gas-phase complex formed between TiI4 and (CH3)3CNH2 before protolysis releases HI and leaves Ti((CH3)3CNH)I3, total electron spin 0
functional: ωB97X-D3(BJ)
H–I distance (bond formed in the reaction): 2.84 Å
MBO(H–I) for the bond formed during the reaction: 0.00

the reactant complex of the gas-phase protolysis HfI4 + N2H4 → Hf(NH2NH)I3 + HI, singlet
functional: ωB97X-D3(BJ)
H–I distance (bond formed in the reaction): 2.98 Å
MBO(H–I) for the bond formed during the reaction: 0.00

gas-phase association complex of HfI4 and SiF(OH)(OSiH3)2 preceding formation of Hf(OSiF(OSiH3)2)I3 with loss of HI, singlet; second reactant: a molecular model of a silanol beside a fluoride; surface modeled: silica
functional: ωB97X-D3(BJ)
H–I distance (bond formed in the reaction): 2.72 Å
MBO(H–I) for the bond formed during the reaction: 0.05

the transition state of the gas-phase reaction HfI4 + SiF(OH)(OSiH3)2 → Hf(OSiF(OSiH3)2)I3 + HI, singlet path; second reactant: a molecular model of a silanol beside a fluoride; surface modeled: silica
functional: ωB97X-D3(BJ)
remark: another of the model's groups binds in the highest saddle, which may lie too low
bond-forming H···I distance: 1.74 Å
Mayer bond index for the forming H-I bond: 0.71